Calculated properties

r2SCAN-D4/SMD//B3LYP-D4 predicts that the aqueous cleavage of the Si-O bond of Si-OH at a corner of the cube Si8O12, whose other corners bear H (a cluster model of SiO2) by water (3 further explicit waters, in pure water, associative path) (remark: this method missed its lab check) has a Gibbs free energy of activation ΔG‡ at 25 °C for the greatest climb from the reactants or any previously reached minimum of 82.6 kJ mol⁻¹ and a lg(k/s⁻¹) per bond from Eyring theory in pure H2O at 25 °C of -1.7.

LC-ωPBE-D3(BJ)/SMD//B3LYP-D4 predicts that HF-mediated Ge–Si bond scission in the SiGe model cluster Ge(SiH$_{3}$)(OH)$_{2}$-SiH$_{3}$ in water (plus 4 explicit H2O, etchant conc. 1 M, proceeding associatively on a path other than the lowest found) (remark: this method missed its lab check; ωB97M-V's barriers for Ge and SiGe are far above those from measured etch rates) has a Gibbs free energy of activation ΔG‡ at 25 °C for the greatest climb from the reactants or any previously reached minimum of 164.8 kJ mol⁻¹.

PBE0-D3(BJ)/SMD//B3LYP-D4 gives H$_{2}$PO$_{4}$⁻-induced splitting of In(OH)$_{2}$(H$_{2}$O)-OIn(OH)$_{2}$(H$_{2}$O) (In$_{2}$O$_{3}$ model cluster) at its In–O bond under aqueous conditions (pathway other than the lowest located, new ligand first coordinates at the metal center, 3 additional waters treated explicitly, 1 molar etchant) (remark: this method missed its lab check; the metal has fewer neighbors than in many solids, so may react far more easily than its film; the metal may hold too few waters; ωB97M-V's barriers on metals are below measured ones; forms with a further bridge, which can be much lower, were left out) a Gibbs free energy of activation ΔG‡ at 25 °C for the greatest climb from the reactants or any previously reached minimum of 53.0 kJ mol⁻¹.

r2SCAN-D4/SMD//B3LYP-D4 predicts that the aqueous-phase scission of the Si–Si bond in SiF$_{3}$-SiF$_{3}$ (a molecular model of silicon) by HF (3 additional explicit water molecules, 1 M etchant, associative mechanism) (remark: this method missed its lab check; rough, as its top isn't a saddle) has a Gibbs free energy of activation ΔG‡ at 25 °C for the greatest climb from the reactants or any previously reached minimum of 78.8 kJ mol⁻¹ and a lg(k/s⁻¹) per bond from Eyring theory at 25 °C and c(etchant) = 1 mol/L of -1.0.

PBE0-D3(BJ)/SMD//B3LYP-D4 gives the aqueous cleavage of the Si-Si bond of SiHF-Si on an edge of a ten-atom cage cut from silicon and capped with H, as on a (100) face (a cluster model of silicon) by acid hydrolysis with H3O⁺ (3 additional explicit water molecules, 1 M etchant, associative mechanism) (remark: this method missed its lab check; probably too high, as the hydronium must stay beside the bond) a Gibbs free energy of activation ΔG‡ at 25 °C for the greatest climb from the reactants or any previously reached minimum of 150.4 kJ mol⁻¹ and a lg(k/s⁻¹) per bond from Eyring theory at 25 °C and c(etchant) = 1 mol/L of -13.6.

ωB97M-V/C-PCM//B3LYP-D4 gives aqueous-phase Si–Br cleavage through HF attack on a Si(SiH$_{3}$)$_{3}$–Br cluster representing silicon after halogen etching (3 additional explicit water molecules, 1 M etchant, associative mechanism) (remark: this method missed its lab check) a Gibbs free energy of activation ΔG‡ at 25 °C for the greatest climb from the reactants or any previously reached minimum of 39.0 kJ mol⁻¹ and a lg(k/s⁻¹) per bond from Eyring theory at 25 °C and c(etchant) = 1 mol/L of 6.0.

PBE0-D3(BJ)/SMD//B3LYP-D4 predicts that the aqueous cleavage of the Si-Ge bond of SiH-Ge at a corner of a ten-atom cage cut from silicon and capped with H, as on a (111) face, with Si elsewhere (a cluster model of SiGe) by F⁻ (3 additional explicit water molecules, 1 M etchant, associative mechanism) (remark: this method missed its lab check; ωB97M-V's barriers for Ge and SiGe are far above those from measured etch rates) has a Gibbs free energy of activation ΔG‡ at 25 °C for the greatest climb from the reactants or any previously reached minimum of 106.5 kJ mol⁻¹ and a lg(k/s⁻¹) per bond from Eyring theory at 25 °C and c(etchant) = 1 mol/L of -5.9.

LC-ωPBE-D3(BJ)/SMD//B3LYP-D4 gives the aqueous oxidation of the Ge-Ge bond of Ge(OH)3-GeH3 (a cluster model of germanium) by H2O2 with NH3 (3 further explicit waters, etchant at 1 mol/L, its parts already together, multistep oxidation) (remark: this method missed its lab check; ωB97M-V's barriers for Ge and SiGe are far above those from measured etch rates) a Gibbs free energy of activation ΔG‡ at 25 °C for the greatest climb from the reactants or any previously reached minimum of 131.3 kJ mol⁻¹ and a log₁₀(k$_{TST}$/s⁻¹) per bond (25 °C, [preassociated etchant] = 1 M) of -10.2.

ωB97M-V/SMD//B3LYP-D4 predicts that the aqueous oxidation of the Ge-Ge bond of GeH3-GeH3 (a cluster model of germanium) by H2O2 with F⁻ (one-step oxidation mechanism, with 3 additional explicit waters, etchant as a preformed complex at 1 M) (remark: this method missed its lab check; ωB97M-V's barriers for Ge and SiGe are far above those from measured etch rates) has a Gibbs free energy of activation ΔG‡ at 25 °C for the greatest climb from the reactants or any previously reached minimum of 164.6 kJ mol⁻¹ and a log₁₀(k$_{TST}$/s⁻¹) per bond (25 °C, [preassociated etchant] = 1 M) of -16.0.

r2SCAN-D4/SMD//B3LYP-D4 gives the aqueous cleavage of the Ge-O bond of Ge(OH)3-OGe(OH)3 (a cluster model of GeO2) by H3PO4 (4 further explicit waters, etchant at 1 mol/L, associative path) (remark: this method missed its lab check) a Gibbs free energy of activation ΔG‡ at 25 °C for the greatest climb from the reactants or any previously reached minimum of 25.8 kJ mol⁻¹ and a lg(k/s⁻¹) per bond from Eyring theory at 25 °C and c(etchant) = 1 mol/L of 8.3.

ωB97M-V/C-PCM//B3LYP-D4 predicts that the aqueous cleavage of the Si-B bond of Si(OH)3-BH3⁻ (a cluster model of boron-doped silicon) by F⁻ (3 further explicit waters, etchant at 1 mol/L, a second alternative to the lowest path found, dissociative path) (remark: this method missed its lab check; continuum solvation is poor at so high a charge) has a Gibbs free energy of activation ΔG‡ at 25 °C for the greatest climb from the reactants or any previously reached minimum of 163.2 kJ mol⁻¹.

ωB97M-V/SMD//B3LYP-D4 predicts that the aqueous cleavage of the Si-O bond of Si(OH)3-OH by acid hydrolysis with H3O⁺ (6 further explicit waters, etchant at 1 mol/L, associative path) (remark: this method missed its lab check; probably too high, as the hydronium must stay beside the bond) has a Gibbs free energy of activation ΔG‡ at 25 °C for the greatest climb from the reactants or any previously reached minimum of 61.5 kJ mol⁻¹, a lg(k/s⁻¹) per bond from Eyring theory at 25 °C and c(etchant) = 1 mol/L of 2.0 and a log k$_{2}$ (Eyring, per bond, k$_{2}$ in M⁻¹ s⁻¹, 25 °C, infinite dilution) of 2.0.